Simulation summary

* LaSc2Zn6 in P6/mmm: DFT-r2SCAN imaginary dielectric function ε$_{2}$ (interband only) at 3 eV 11, imaginary dielectric function ε$_{2}$ (interband only) at 5 eV 9.2
* Mg2RhAu in Fm-3m: DFT-r2SCAN imaginary dielectric function ε$_{2}$ (interband only) at 0.5 eV 26, imaginary dielectric function ε$_{2}$ (interband only) at 0.75 eV 15, imaginary dielectric function ε$_{2}$ (interband only) at 1 eV 13, imaginary dielectric function ε$_{2}$ (interband only) at 1.25 eV 15, imaginary dielectric function ε$_{2}$ (interband only) at 1.5 eV 15, imaginary dielectric function ε$_{2}$ (interband only) at 2 eV 9.4
* Pd$_{2}$LaSrP$_{2}$ in P$\bar{3}$m1, #164: DFT-r2SCAN imaginary dielectric function ε$_{2}$ (interband only) at 3 eV 7.2, imaginary dielectric function ε$_{2}$ (interband only) at 5 eV 6.3
* Ba3Pt3Ga8 in Immm: DFT-r2SCAN imaginary dielectric function ε$_{2}$ (interband only) at 3 eV 14, imaginary dielectric function ε$_{2}$ (interband only) at 5 eV 6.2
* Zn$_{2}$Ni in P4/mmm, #123: DFT-r2SCAN imaginary dielectric function ε$_{2}$ (interband only) at 3 eV 12, imaginary dielectric function ε$_{2}$ (interband only) at 5 eV 5.5
* GaZn$_{5}$Ca$_{2}$ in Cmcm, #63: DFT-r2SCAN imaginary dielectric function ε$_{2}$ (interband only) at 0.5 eV 101, imaginary dielectric function ε$_{2}$ (interband only) at 0.75 eV 70, imaginary dielectric function ε$_{2}$ (interband only) at 1 eV 49, imaginary dielectric function ε$_{2}$ (interband only) at 1.25 eV 31, imaginary dielectric function ε$_{2}$ (interband only) at 1.5 eV 21, imaginary dielectric function ε$_{2}$ (interband only) at 2 eV 14
* Ga$_{4}$Ag$_{8}$Ca in I4/mmm, #139: DFT-r2SCAN imaginary dielectric function ε$_{2}$ (interband only) at 3 eV 7.2, imaginary dielectric function ε$_{2}$ (interband only) at 5 eV 4.4
* Sr2Ca4As3F2 in I4/mmm: DFT-r2SCAN imaginary dielectric function ε$_{2}$ (interband only) at 3 eV 6.5, imaginary dielectric function ε$_{2}$ (interband only) at 5 eV 7.6
* Sn$_{2}$Ag$_{3}$Sr$_{2}$ in C2/m, #12: DFT-r2SCAN imaginary dielectric function ε$_{2}$ (interband only) at 0.5 eV 32, imaginary dielectric function ε$_{2}$ (interband only) at 0.75 eV 19, imaginary dielectric function ε$_{2}$ (interband only) at 1 eV 22, imaginary dielectric function ε$_{2}$ (interband only) at 1.25 eV 27, imaginary dielectric function ε$_{2}$ (interband only) at 1.5 eV 25, imaginary dielectric function ε$_{2}$ (interband only) at 2 eV 17
* NaRuO2 in C2/m: DFT-r2SCAN imaginary dielectric function ε$_{2}$ (interband only) at 0.5 eV 12, imaginary dielectric function ε$_{2}$ (interband only) at 0.75 eV 14, imaginary dielectric function ε$_{2}$ (interband only) at 1 eV 8.2, imaginary dielectric function ε$_{2}$ (interband only) at 1.25 eV 5.6, imaginary dielectric function ε$_{2}$ (interband only) at 1.5 eV 4.5, imaginary dielectric function ε$_{2}$ (interband only) at 2 eV 0.27
* Sr3Pt2In3 in C2/m: DFT-r2SCAN imaginary dielectric function ε$_{2}$ (interband only) at 3 eV 5.9, imaginary dielectric function ε$_{2}$ (interband only) at 5 eV 4.6
* Al$_{7}$Ga$_{4}$Y$_{3}$ in C2/m, #12: DFT-r2SCAN imaginary dielectric function ε$_{2}$ (interband only) at 0.5 eV 95, imaginary dielectric function ε$_{2}$ (interband only) at 0.75 eV 71, imaginary dielectric function ε$_{2}$ (interband only) at 1 eV 56, imaginary dielectric function ε$_{2}$ (interband only) at 1.25 eV 48, imaginary dielectric function ε$_{2}$ (interband only) at 1.5 eV 40, imaginary dielectric function ε$_{2}$ (interband only) at 2 eV 32
* La$_{2}$N in R$\bar{3}$m, #166: r²SCAN+rVV10 imaginary dielectric function ε$_{2}$ (interband only) at 3 eV 3.6, imaginary dielectric function ε$_{2}$ (interband only) at 5 eV 6.3
* Ag$_{5}$PTe$_{2}$Se$_{4}$ in Amm2, #38: r²SCAN+rVV10 imaginary dielectric function ε$_{2}$ (interband only) at 3 eV 8.8, imaginary dielectric function ε$_{2}$ (interband only) at 5 eV 8.1
* Sc4GeSe2S in P2/m: DFT-r2SCAN imaginary dielectric function ε$_{2}$ (interband only) at 0.5 eV 13, imaginary dielectric function ε$_{2}$ (interband only) at 0.75 eV 11, imaginary dielectric function ε$_{2}$ (interband only) at 1 eV 7.9, imaginary dielectric function ε$_{2}$ (interband only) at 1.25 eV 7.0, imaginary dielectric function ε$_{2}$ (interband only) at 1.5 eV 6.6, imaginary dielectric function ε$_{2}$ (interband only) at 2 eV 8.5
* NiSbSe in P2$_{1}$3, #198: DFT-r2SCAN imaginary dielectric function ε$_{2}$ (interband only) at 3 eV 22, imaginary dielectric function ε$_{2}$ (interband only) at 5 eV 9.0